First-principles data

## BeAu$_{2}$ [I4/mmm, tetragonal], at the r2SCAN equilibrium geometry
DFT (PBEsol) results
G/A (ballistic) across (001): 0.850 ×10¹⁵ S/m²
G/A (ballistic) across (100): 0.869 ×10¹⁵ S/m²
G/A (ballistic) across (110): 0.845 ×10¹⁵ S/m²
G/A (ballistic) across (101): 0.859 ×10¹⁵ S/m²
G/A (ballistic) across (111): 0.862 ×10¹⁵ S/m²

## Heusler AlZrCu$_{2}$
RPBE results
remark: not checked against measurements
G/A (ballistic) across (001): 0.554 ×10¹⁵ S/m²
G/A (ballistic) across (110): 0.590 ×10¹⁵ S/m²
G/A (ballistic) across (111): 0.625 ×10¹⁵ S/m²
mean ballistic G/A, averaged over all planes: 0.593 ×10¹⁵ S/m²

## Ni$_{2}$SrGe$_{2}$ [I4/mmm, tetragonal], at the r2SCAN equilibrium geometry
LAK results
G/A (ballistic) across (001): 0.523 ×10¹⁵ S/m²
G/A (ballistic) across (100): 0.776 ×10¹⁵ S/m²
G/A (ballistic) across (110): 0.744 ×10¹⁵ S/m²
G/A (ballistic) across (101): 0.777 ×10¹⁵ S/m²
G/A (ballistic) across (111): 0.748 ×10¹⁵ S/m²

## alpha-titanium silicocarbide, at the r2SCAN equilibrium geometry
LAK results
G/A (ballistic) across (0001): 0.482 ×10¹⁵ S/m²
G/A (ballistic) across (10$\bar{1}$0): 0.472 ×10¹⁵ S/m²
G/A (ballistic) across (11$\bar{2}$0): 0.475 ×10¹⁵ S/m²
G/A (ballistic) across (10$\bar{1}$1): 0.482 ×10¹⁵ S/m²

## alpha-pentatantalum trisilicide [I4/mcm, tetragonal], at the r2SCAN equilibrium geometry
HSE06 hybrid DFT results
G/A (ballistic) across (001): 0.441 ×10¹⁵ S/m²
G/A (ballistic) across (100): 0.424 ×10¹⁵ S/m²
G/A (ballistic) across (110): 0.432 ×10¹⁵ S/m²
G/A (ballistic) across (101): 0.431 ×10¹⁵ S/m²
G/A (ballistic) across (111): 0.435 ×10¹⁵ S/m²

## NiNbB [Cmcm, orthorhombic], relaxed using the r2SCAN functional, c the shortest axis and b the longest
LAK results
G/A (ballistic) across (111): 0.513 ×10¹⁵ S/m²

## SrCuP [P63/mmc], r2SCAN structure
r2SCAN meta-GGA results
remark: its Fermi surface is small, so slight doping could change this greatly; it has a gap, or nearly one, in some functional, so may be no metal
G/A (ballistic) across (0001): 0.0119 ×10¹⁵ S/m²
G/A (ballistic) across (10$\bar{1}$0): 0.0255 ×10¹⁵ S/m²
G/A (ballistic) across (11$\bar{2}$0): 0.0255 ×10¹⁵ S/m²
G/A (ballistic) across (10$\bar{1}$1): 0.0240 ×10¹⁵ S/m²

## AlLu$_{2}$Si$_{2}$ [Immm, orthorhombic], r2SCAN-relaxed structure, a < b < c
r2SCAN meta-GGA results
G/A (ballistic) across (001): 0.333 ×10¹⁵ S/m²
G/A (ballistic) across (100): 0.444 ×10¹⁵ S/m²
G/A (ballistic) across (010): 0.660 ×10¹⁵ S/m²
G/A (ballistic) across (110): 0.535 ×10¹⁵ S/m²
G/A (ballistic) across (101): 0.434 ×10¹⁵ S/m²
G/A (ballistic) across (011): 0.592 ×10¹⁵ S/m²

## BiIn$_{2}$ [P6$_{3}$/mmc, hexagonal], at the r2SCAN equilibrium geometry
DFT (PBEsol) results
remark: without dispersion, so weakly bound layers or chains may lie too far apart
G/A (ballistic) across (0001): 0.541 ×10¹⁵ S/m²
G/A (ballistic) across (10$\bar{1}$0): 0.543 ×10¹⁵ S/m²
G/A (ballistic) across (11$\bar{2}$0): 0.568 ×10¹⁵ S/m²
G/A (ballistic) across (10$\bar{1}$1): 0.585 ×10¹⁵ S/m²

## ZrCo3B2 [P6/mmm], r2SCAN structure
HSE06 hybrid DFT results
remark: the lattice has imaginary phonons at 295 K in one or more functionals
G/A (ballistic) across (0001): 0.906 ×10¹⁵ S/m²
G/A (ballistic) across (10$\bar{1}$0): 0.320 ×10¹⁵ S/m²
G/A (ballistic) across (11$\bar{2}$0): 0.318 ×10¹⁵ S/m²
G/A (ballistic) across (10$\bar{1}$1): 0.781 ×10¹⁵ S/m²

## φ-In$_{2}$Ag [I4/mcm, tetragonal], at the r2SCAN equilibrium geometry
HSE06 hybrid DFT results
G/A (ballistic) across (001): 0.822 ×10¹⁵ S/m²
G/A (ballistic) across (100): 0.808 ×10¹⁵ S/m²
G/A (ballistic) across (110): 0.745 ×10¹⁵ S/m²
G/A (ballistic) across (101): 0.784 ×10¹⁵ S/m²
G/A (ballistic) across (111): 0.800 ×10¹⁵ S/m²

## Ir$_{3}$Si [I4/mcm, tetragonal], at the r2SCAN equilibrium geometry
HSE06 hybrid DFT results
G/A (ballistic) across (001): 0.394 ×10¹⁵ S/m²
G/A (ballistic) across (100): 0.412 ×10¹⁵ S/m²
G/A (ballistic) across (110): 0.417 ×10¹⁵ S/m²
G/A (ballistic) across (101): 0.409 ×10¹⁵ S/m²
G/A (ballistic) across (111): 0.417 ×10¹⁵ S/m²

## PdYGe [Imm2, orthorhombic], r2SCAN-relaxed structure, a < c < b
DFT (PBEsol) results
G/A (ballistic) across (111): 0.370 ×10¹⁵ S/m²

## PtLi$_{2}$H$_{2}$ [Immm, orthorhombic], r2SCAN-relaxed structure, a < b < c
HSE06 hybrid DFT results
G/A (ballistic) across (111): 0.352 ×10¹⁵ S/m²

## TiRuSi [Ima2], r2SCAN structure, axes c < a < b
DFT (PBEsol) results
G/A (ballistic) across (001): 0.152 ×10¹⁵ S/m²
G/A (ballistic) across (100): 0.323 ×10¹⁵ S/m²
G/A (ballistic) across (010): 0.129 ×10¹⁵ S/m²
G/A (ballistic) across (110): 0.294 ×10¹⁵ S/m²
G/A (ballistic) across (101): 0.250 ×10¹⁵ S/m²
G/A (ballistic) across (011): 0.157 ×10¹⁵ S/m²

## CdZr [P4/nmm, tetragonal], at the r2SCAN equilibrium geometry
r2SCAN meta-GGA results
G/A (ballistic) across (001): 0.364 ×10¹⁵ S/m²
G/A (ballistic) across (100): 0.595 ×10¹⁵ S/m²
G/A (ballistic) across (110): 0.632 ×10¹⁵ S/m²
G/A (ballistic) across (101): 0.586 ×10¹⁵ S/m²
G/A (ballistic) across (111): 0.629 ×10¹⁵ S/m²

## Ga$_{4}$NiY [Cmcm, orthorhombic], r2SCAN-relaxed structure, a < c < b
LAK results
G/A (ballistic) across (111): 0.523 ×10¹⁵ S/m²

## Pt$_{3}$LiB [P$\bar{6}$2m, hexagonal], at the r2SCAN equilibrium geometry
DFT (PBEsol) results
G/A (ballistic) across (0001): 0.922 ×10¹⁵ S/m²
G/A (ballistic) across (10$\bar{1}$0): 0.349 ×10¹⁵ S/m²
G/A (ballistic) across (11$\bar{2}$0): 0.338 ×10¹⁵ S/m²
G/A (ballistic) across (10$\bar{1}$1): 0.873 ×10¹⁵ S/m²

## Sn$_{2}$La [Cmmm, orthorhombic], r2SCAN-relaxed structure, a < c < b
HSE06 hybrid DFT results
G/A (ballistic) across (001): 0.378 ×10¹⁵ S/m²
G/A (ballistic) across (100): 0.441 ×10¹⁵ S/m²
G/A (ballistic) across (010): 0.293 ×10¹⁵ S/m²
G/A (ballistic) across (110): 0.432 ×10¹⁵ S/m²
G/A (ballistic) across (101): 0.400 ×10¹⁵ S/m²
G/A (ballistic) across (011): 0.375 ×10¹⁵ S/m²

## Y3Ge5 [Fdd2], r2SCAN structure, axes a < c < b
DFT (PBEsol) results
G/A (ballistic) across (111): 0.257 ×10¹⁵ S/m²

## SnZnBa [P6$_{3}$/mmc, hexagonal], at the r2SCAN equilibrium geometry
LAK results
G/A (ballistic) across (0001): 0.0454 ×10¹⁵ S/m²
G/A (ballistic) across (10$\bar{1}$0): 0.0810 ×10¹⁵ S/m²
G/A (ballistic) across (11$\bar{2}$0): 0.0814 ×10¹⁵ S/m²
G/A (ballistic) across (10$\bar{1}$1): 0.0776 ×10¹⁵ S/m²

## ZrCuGa [P63/mmc], r2SCAN structure
DFT (PBEsol) results
remark: the lattice has imaginary phonons at 295 K in one or more functionals
G/A (ballistic) across (0001): 0.745 ×10¹⁵ S/m²
G/A (ballistic) across (10$\bar{1}$0): 0.625 ×10¹⁵ S/m²
G/A (ballistic) across (11$\bar{2}$0): 0.639 ×10¹⁵ S/m²
G/A (ballistic) across (10$\bar{1}$1): 0.709 ×10¹⁵ S/m²

## fcc yttrium dihydride, at the r2SCAN equilibrium geometry
LAK results
G/A (ballistic) across (001): 0.457 ×10¹⁵ S/m²
G/A (ballistic) across (110): 0.494 ×10¹⁵ S/m²
G/A (ballistic) across (111): 0.524 ×10¹⁵ S/m²

## Pd$_{2}$BaSb$_{2}$ [P4/nmm, tetragonal], at the r2SCAN equilibrium geometry
r2SCAN+SOC results
G/A (ballistic) across (001): 0.161 ×10¹⁵ S/m²
G/A (ballistic) across (100): 0.470 ×10¹⁵ S/m²
G/A (ballistic) across (110): 0.470 ×10¹⁵ S/m²
G/A (ballistic) across (101): 0.439 ×10¹⁵ S/m²
G/A (ballistic) across (111): 0.451 ×10¹⁵ S/m²